Simulation summary

Crystal	Symmetry	System	Method	Remark	Result	experimental value
rhombohedral Cu$_{7}$In$_{6}$	R$\bar{3}$m	-	HSEsol	-	computed energy band gap 0.0 eV	-
tetragonal Zr$_{2}$N$_{2}$O(101)	I4/mmm	slab thickness = 7.5 Å	hybrid DFT (HSE06)	-	computed energy band gap 3.4 eV	-
scheelite-type barium tungsten oxide	-	copper incorporated on the tungsten sublattice, 12.5% Cu substitution	DFT (r2SCAN)	-	total magnetic moment per cell 5 μ_B; largest local spin magnetic moment μ$_{spin}$ 1.109 μ_B	-
trigonal HfZrPtTe$_{6}$	P3m1	neutral missing zirconium atom, 36-atom supercell, elemental reference states	MS0	doubtful: it includes the strain energy of another functional's geometry	E$_{form}$ 4.5 eV	-
orthorhombic SrLaAgSTe$_{2}$	Cmcm	-	PBEsol+D3	-	harmonic average of the effective mass of holes over crystal directions 0.533 mₑ	-
Sn4GeSi3	Amm2	neutral Ge-on-Si antisite (next to 2 Si and 2 Sn), 32-atom cell	HISS	-	computed largest spacing between adjacent energy levels near the Fermi level 0.762 eV; computed energy gap between occupied and unoccupied states 0.762 eV	-
AlB2-type yttrium diboride	-	indium incorporated on the yttrium sublattice, substituted fraction x = 1/8	DFT (r2SCAN)	-	density of states N(E) averaged over approximately E$_{F}$ ± 0.4 eV 0.289 states/eV per atom	-
tetragonal PtGaSi	P4/nmm	-	DFT (r2SCAN)	-	lattice parameter a 4.126 angstrom; unit-cell parameter c 5.862 angstrom; theoretical density 9.746 g/cm^3; avg. NN distance r$_{NN}$ 2.504 angstrom; separation of the closest pair of atoms 2.445 angstrom	-
tetragonal RbCl$_{2}$	I4/mmm	-	DFT (PBEsol)	-	volume per atom 34 A^3/atom	-
Ag$_{2}$Sn	-	(100) film, ~7 Å thick	HISS	-	vacuum work function 4.3 eV	-
tetragonal Y$_{3}$Co$_{2}$Ni	P4/mmm	-	DFT (LDA)	-	density of states N(E) averaged over approximately E$_{F}$ ± 0.2 eV 0.561 states/eV per atom; spin polarization around the Fermi energy 4.42 %; largest local spin magnetic moment μ$_{spin}$ 0.822 μ_B	-
tetragonal Ag$_{3}$Cu$_{2}$	P4/mmm	palladium incorporated on the silver sublattice (next to 12 Ag), substituted fraction x = 1/24	DFT (r2SCAN)	-	density of states N(E) averaged over approximately E$_{F}$ ± 0.4 eV 0.276 states/eV per atom	-
trigonal SrBi$_{2}$O$_{6}$	P$\bar{3}$1m	-	vdW-DF-cx	-	computed largest spacing between adjacent energy levels near the Fermi level 0.892 eV; computed energy gap between occupied and unoccupied states 0.892 eV	optical gap 2.0 eV (diffuse reflectance)
rhombohedral TaS$_{2}$ (tantalum disulphide)	R$\bar{3}$m	tungsten incorporated on the tantalum sublattice, substituted fraction x = 1/8	rVV10	-	density of states N(E) averaged over approximately E$_{F}$ ± 0.4 eV 0.491 states/eV per atom	-
trigonal PtSSe	P$\bar{3}$m1	sheet, 2-layer	DFT (LDA)	-	computed energy band gap 0.6 eV	-
Si5GeSn4	Imm2	neutral Sn-on-Si antisite (site 5 of 5), 30-atom cell	hybrid DFT (HSE06)	-	computed largest spacing between adjacent energy levels near the Fermi level 0.608 eV; computed energy gap between occupied and unoccupied states 0.608 eV	-
cubic PdIn$_{2}$(111)	Fm$\bar{3}$m	slab thickness = 7.3 Å	r²SCAN+D3(BJ)	-	specific surface energy 1.0 J/m^2	-
Ca2Pt7GaSi3	I-4m2	Bi substituting for Si (5-fold site), 1 in 6	DFT (r2SCAN)	-	lattice parameter a 4.061 angstrom; unit-cell parameter c 28.00 angstrom; mean dopant-site bond length (CN = 5) 2.686 angstrom; atomic volume change ΔΩ/Ω$_{0}$ 3.525 %	-
cubic Fr$_{2}$WF$_{6}$	Fm$\bar{3}$m	niobium incorporated on the tungsten sublattice, substituted fraction x = 1/4	M11-L	-	density of states N(E) averaged over approximately E$_{F}$ ± 0.4 eV 0.929 states/eV per atom	-
trigonal Ba$_{3}$InSb$_{2}$O$_{9}$	P$\bar{3}$m1	-	MS-PBEl	doubtful: it includes the strain energy of another functional's geometry	ΔE$_{f}$ -2.1 eV/atom	-
MgLaNiAl	-	(110) film, ~8 Å thick, indexed on the ordered crystal's axes, outermost Al replaced by Tl	DFT (r2SCAN)	-	computed energy band gap 0.0 eV	-
tetragonal LaScRhSi$_{2}$	I$\bar{4}$m2	-	DFT (r2SCAN)	-	ΔE$_{f}$ -1.0 eV/atom	-
chalcopyrite CuAlS2	I-42d	Hf substituting for Al, 1 in 10	hybrid DFT (HSE06)	-	computed largest spacing between adjacent energy levels near the Fermi level 1.988 eV; computed energy gap between occupied and unoccupied states 1.073 eV; total magnetic moment per cell 1 μ_B; largest local spin magnetic moment μ$_{spin}$ 0.473 μ_B	undoped CuAlS2 (chalcopyrite, I-42d): band gap 3.6 eV
hexagonal TiS (titanium monosulphide)	P$\bar{6}$m2	-	SG4	-	density of states N(E) averaged over approximately E$_{F}$ ± 0.4 eV 0.337 states/eV per atom	-
ScInTiZnN	Pmmm	-	RPA@r²SCAN	-	mixing energy relative to Sc$_{2}$TiZnN and In$_{2}$TiZnN in the P4/mmm structure -52.84 meV/atom	-
orthorhombic ordered AlP$_{0.4}$As$_{0.2}$Sb$_{0.4}$(100)	Imm2	slab thickness = 6.1 Å	MS2	-	ionization potential 5.4 eV	-
cubic ordered Mg$_{0.25}$Cd$_{0.75}$Se	P$\bar{4}$3m	phosphorus incorporated on the selenium sublattice, substituted fraction x = 1/16	r²SCAN-L	doubtful: it includes the strain energy of another functional's geometry	substitutional energy 2.4 eV	-
monoclinic Y$_{3}$SnTe$_{2}$	C2/m	zirconium incorporated on the yttrium sublattice (site 2 of 2), substituted fraction x = 1/15	DFT (PBEsol)	-	density of states N(E) averaged over approximately E$_{F}$ ± 0.4 eV 0.384 states/eV per atom	-
monoclinic Hf$_{2}$SnSe$_{5}$Te	Cm	neutral missing selenium atom (site 4 of 5), 27-atom supercell, elemental reference states	r²SCAN+rVV10	doubtful: it includes the strain energy of another functional's geometry	E$_{form}$ 1.8 eV	-
Pd2SnSe3	P-3m1	(0001) surface, 5.0 Å film	r²SCAN+SOC	-	computed energy band gap 0.0 eV	-
orthorhombic ordered YP$_{0.75}$Sb$_{0.25}$	Cmmm	-	DFT (PBEsol)	-	ΔE$_{f}$ -1.5 eV/atom	-
orthorhombic Au$_{4}$Pd$_{3}$	Immm	-	DFT (PBEsol)	-	ΔE$_{f}$ -0.1 eV/atom	-